Computed values

AlGa₂As₂Sb (space group I4̄m2), (100) surface, film thickness 8.4 Å by PBEsol (remark: doubtful: it includes the strain energy of another functional's geometry) → surface energy 0.65 J/m2
HgCdSeTe (space group P3m1), (112̄0) surface, film thickness 8.9 Å by LDA (remark: doubtful: it includes the strain energy of another functional's geometry) → surface energy 0.26 J/m2
CdZn4S4Se (space group R3m), (11-20) surface, 3.9 Å film by PBE → surface energy 0.22 J/m2
SiGe₅C₆ (space group P31m), (101̄0) surface, film thickness 14.3 Å by r2SCAN (remark: doubtful: it includes the strain energy of another functional's geometry) → surface energy 1.02 J/m2
Ba₂RbPCl₂ (space group P6̄m2), (112̄0) surface, film thickness 8.9 Å by PBEsol → surface energy 0.42 J/m2
CsInI2 (space group P-3m1), (10-10) surface, 9.0 Å film by PET-OMAD-S (machine-learned potential) → surface energy 0.08 J/m2
Fe2Si (space group P-3m1), (10-10) surface, 6.7 Å film by PBEsol → surface energy 2.56 J/m2
ordered Hg₀.₅Zn₀.₅Te (space group R3m), (112̄0) surface, film thickness 8.8 Å by LDA → surface energy 0.30 J/m2
rock-salt RbCl, (001) surface, film thickness 6.5 Å by PET-OMat-S+D3(BJ) (machine-learned potential) → surface energy 0.19 J/m2
Si₂CGe (space group P3m1), (112̄0) surface, film thickness 6.9 Å by PET-OMAD-S (machine-learned potential) → surface energy 0.56 J/m2
ordered NiGe₀.₅Si₀.₅ (space group P2₁/m), (010) surface, film thickness 6.8 Å by PBEsol (remark: doubtful: it includes the strain energy of another functional's geometry) → surface energy 1.85 J/m2
θ-TaN (space group P6̄m2), (112̄0) surface, film thickness 8.9 Å by PBE → surface energy 3.11 J/m2
NiCo₄Fe₅ (space group P4/mmm), (110) surface, film thickness 5.9 Å by PET-OMat-S (machine-learned potential) → surface energy 2.21 J/m2
Pb₆S₅Se (space group C2/m), (100) surface, film thickness 19.2 Å by r2SCAN (remark: doubtful: it includes the strain energy of another functional's geometry) → surface energy 0.45 J/m2
Al₂InN₃ (space group P3m1), (112̄0) surface, film thickness 9.8 Å by PET-OMat-S (machine-learned potential) → surface energy 1.50 J/m2
In₄CuAg (space group I422), (100) surface, film thickness 6.8 Å by PBEsol → surface energy 0.65 J/m2
InAl2Sb3 (space group P3m1), (11-20) surface, 9.0 Å film by PBEsol+D3 (remark: doubtful: it includes the strain energy of another functional's geometry) → surface energy 0.68 J/m2
C54 TiGe₂, (100) surface, film thickness 6.2 Å by r2SCAN (remark: doubtful: it includes the strain energy of another functional's geometry) → surface energy 1.63 J/m2
NiCoTi₂Si₂ (space group Pmn2₁), (100) surface, film thickness 7.3 Å by PET-OMat-S (machine-learned potential) → surface energy 2.43 J/m2
GaAlS3 (space group Cm), (010) surface, 5.4 Å film by PET-MAD-S 1.6 (machine-learned potential) → surface energy 0.29 J/m2
wurtzite CuCl (space group P6₃mc), (112̄0) surface, film thickness 3.8 Å by CHGNet 0.3.0 (machine-learned potential) → surface energy 0.00 J/m2
GeSi2N4 (space group P21/m), (010) surface, 7.4 Å film by PET-OMAD-S (machine-learned potential) → surface energy 2.55 J/m2
ordered Mg₀.₅Cd₀.₅Se (space group Pmn2₁), (110) surface, film thickness 7.6 Å by PET-OMat-S (machine-learned potential) → surface energy 0.64 J/m2
BiSeI (space group Pnma), (010) surface, film thickness 8.4 Å by r2SCAN (remark: doubtful: it includes the strain energy of another functional's geometry) → surface energy 0.25 J/m2